DFT results

Formula & System & Functional & Remark & Result \\
\hline
bare (110) face of tungsten & reaction MoF6 → MoF6* (between the inhibitors) at a full inhibitor layer of acetylacetone (enol) (bound by Hacac → C5H7O2* + ½ H2; 2.7 per nm²), 1.48 nm² supercell & r²SCAN+rVV10 & not checked against measurements; the inhibitors move aside, over an unknown barrier; the top may be a constrained point on the way into the layer & saddle-point energy relative to the isolated reactants -0.64 eV \\
amorphous SiO2 with 4.1×10¹⁴ OH/cm² & reaction O-[C3H9Si]* + Hf(OtBu)4 → O-Hf(OtBu)3* + [C3H9Si]OtBu (Hf(OtBu)4 = tetrakis(tert-butoxo)hafnium) at a full inhibitor layer of (dimethylamino)trimethylsilane (bound by SiMe3(NMe2) + H* → SiC3H9* + C2H7N; 2.8 per nm²), 1.45 nm² supercell & rev-vdW-DF2//r²SCAN+rVV10 & not checked against measurements; one patch of a glass that a learned potential made; the slab has a lower form & saddle-point energy relative to the isolated reactants 2.25 eV; activation barrier from the adsorbed state 2.99 eV; ΔE_rxn (separated reactants → adsorbed products) 2.03 eV; reaction energy from the separated reactants to the separated products -0.13 eV \\
bare (0001) face of ruthenium & reaction HfCl4 → HfCl3* + Cl* at a full inhibitor layer of diethyl disulfide (bound by Et2S2 → 2 C2H5S*; 2.5 per nm²), 1.57 nm² supercell & r²SCAN+rVV10 & not checked against measurements; the inhibitors move aside, over an unknown barrier; the top may be a constrained point on the way into the layer & saddle-point energy relative to the isolated reactants 0.12 eV; activation barrier from the adsorbed state 0.95 eV; ΔETS, inhibited minus uninhibited surface, each at its best site 2.94 eV \\
bare Mo(110) & reaction MoO2(acac)2 → C10H13MoO6* + H* (by C-H scission; MoO2(acac)2 = bis(acetylacetonato)dioxomolybdenum) at a full inhibitor layer of aniline (bound by aniline → C6H6N* + ½ H2; 2.6 per nm²), less one molecule per cell,, 1.54 nm² cell & rev-vdW-DF2//r²SCAN+rVV10 & not checked against measurements; its electronic state is in doubt & saddle-point energy relative to the isolated reactants -3.79 eV; activation barrier from the adsorbed state 1.06 eV; ΔETS, inhibited minus uninhibited surface, each at its best site 2.04 eV \\
amorphous HfO2 with 6.7×10¹⁴ OH/cm² & reaction Hf(NMe2)4 → HfC8H24N4(H)* (in which the surface's O-H bond parts, with what it took from the surface in brackets; Hf(NMe2)4 = tetrakis(dimethylamido)hafnium) at a full inhibitor layer of trichloro(propyl)silane (bound by Si(nPr)Cl3 + H* → SiC3H7Cl2* + HCl; 2.5 per nm²), less one molecule per cell,, 1.19 nm² supercell & r²SCAN+rVV10 & not checked against measurements; one patch of a glass that a learned potential made & saddle-point energy relative to the isolated reactants -0.83 eV; activation barrier from the adsorbed state 0.13 eV; ΔETS, inhibited minus uninhibited surface, each at its best site 1.62 eV \\
amorphous Si3N4 surface with 4.3 NH2 nm⁻² and 4.3 NH nm⁻² & reaction N-H* + Hf(MeCp)2Me(OMe) → N-Hf(MeCp)2Me* + MeOH (Hf(MeCp)2Me(OMe) = methoxo(methyl)bis(methylcyclopentadienyl)hafnium) at a full inhibitor layer of acetic acid (bound by AcOH + NH2* → C2H3O2* + NH3; 4.3 per nm²), 1.16 nm² supercell & HSE06-D3(BJ)//r²SCAN+rVV10 & not checked against measurements; a spectator ligand has slipped on or left its metal; its edge-sharing tetrahedra may be unusually reactive; one patch of a glass that a learned potential made; the slab has a lower form & saddle-point energy relative to the isolated reactants 1.63 eV; activation barrier from the adsorbed state 2.50 eV; ΔETS, inhibited minus uninhibited surface, each at its best site 1.88 eV; ΔE_rxn (separated reactants → adsorbed products) 1.27 eV; reaction energy from the separated reactants to the separated products 1.91 eV \\
H-capped silicon (100)-(2×1) surface, one H on each atom of the dimers & reaction Si-H* + SiH3Cl → Si-Cl* + SiH4, 1.18 nm² supercell & ωB97M-V//r²SCAN+rVV10 with a CCSD(T) cluster correction & r2SCAN+rVV10 missed its lab check on barriers & saddle-point energy relative to the isolated reactants 1.62 eV \\
bare (111) face of copper & reaction CoCp2 → C10H9Co* + H* (by C-H scission; CoCp2 = bis(cyclopentadienyl)cobalt) at a full inhibitor layer of acetic acid (bound by AcOH → C2H3O2* + ½ H2; 6.7 per nm²), less one molecule per cell,, 1.48 nm² supercell & optB88-vdW//r²SCAN+rVV10 & not checked against measurements; the inhibitors move aside, over an unknown barrier & saddle-point energy relative to the isolated reactants 1.24 eV; activation barrier from the adsorbed state 2.20 eV; ΔETS, inhibited minus uninhibited surface, each at its best site 1.23 eV; ΔE_rxn (separated reactants → adsorbed products) 0.68 eV \\
pristine TiN(100) & reaction Ru(chd)(CO)3 → Ru(chd)(CO)2* + CO* (Ru(chd)(CO)3 = tricarbonyl(1,3-cyclohexadiene)ruthenium) at a full inhibitor layer of butanethiol (bound by BuSH → C4H9S* + ½ H2; 5.6 per nm²), 1.78 nm² supercell & optB88-vdW//r²SCAN+rVV10 & not checked against measurements; from a constrained structure, not a true saddle; the reference layer relaxed to a lower form & saddle-point energy relative to the isolated reactants 6.35 eV; ΔETS, inhibited minus uninhibited surface, each at its best site 7.09 eV \\
amorphous Al2O3 with 7.2×10¹⁴ OH/cm² & reaction O-H* + HfCl4 → O-HfCl3* + HCl at a full inhibitor layer of (dimethylamino)trimethylsilane (bound by SiMe3(NMe2) + H* → SiC3H9* + C2H7N; 2.7 per nm²), less one molecule per cell,, 1.11 nm² supercell & r²SCAN+rVV10 & not checked against measurements; one patch of a glass that a learned potential made; the slab has a lower form & saddle-point energy relative to the isolated reactants -0.95 eV; activation barrier from the adsorbed state 0.89 eV; ΔETS, inhibited minus uninhibited surface, each at its best site 0.74 eV; ΔE_rxn (separated reactants → adsorbed products) -0.96 eV; reaction energy from the separated reactants to the separated products -0.92 eV \\
MgSiO3 with an amorphous structure & reaction Mg-O + H2O → Mg-OH + H-O of one molecule with one Mg-O bond, site-averaged over 2 representative bonds & rev-vdW-DF2 on r²SCAN+rVV10 geometries & barely checked against measurements; a learned potential made the glass; probably about 0.2 eV too low, to judge by coupled cluster on molecules; the search is unsure in glasses with a metal; many such bonds gave no path; the molecule may have easier ways to react; at some sites the attacked bond doesn't fully break; at some sites the product is barely a minimum & transition-state energy relative to the gas-phase molecule and pristine glass 0.75 eV \\
Cu2O(100) with a bridging OH density of 5.6 nm⁻², as a model of the native oxide on Cu & reaction Ru(EtCp)2 → C14H17Ru* + H* (by C-H scission, and then H2O leaves to the gas; Ru(EtCp)2 = bis(ethylcyclopentadienyl)ruthenium) at a full inhibitor layer of acetylacetone (enol) (bound by Hacac + OH* → C5H7O2* + H2O; 2.8 per nm²), 1.43 nm² supercell & optB88-vdW//r²SCAN+rVV10 & not checked against measurements & saddle-point energy relative to the isolated reactants 2.11 eV; activation barrier from the adsorbed state 2.94 eV; ΔETS, inhibited minus uninhibited surface, each at its best site 1.62 eV; ΔE_rxn (separated reactants → adsorbed products) 1.40 eV; reaction energy from the separated reactants to the separated products 2.94 eV \\
amorphous Ta2O5 with 4.7 OH per nm² & reaction Ru(tmm)(CO)3 → Ru(tmm)(CO)2* + CO (Ru(tmm)(CO)3 = tricarbonyl(trimethylenemethane)ruthenium) at a full inhibitor layer of aniline (bound by aniline + OH* → C6H6N* + H2O; 3.9 per nm²), 1.27 nm² cell & HSE06-D3(BJ)//r²SCAN+rVV10 & not checked against measurements; from a constrained structure, not a true saddle; one patch of a glass that a learned potential made; the slab has a lower form & saddle-point energy relative to the isolated reactants 3.62 eV; activation barrier from the adsorbed state 4.18 eV; ΔETS, inhibited minus uninhibited surface, each at its best site 2.97 eV \\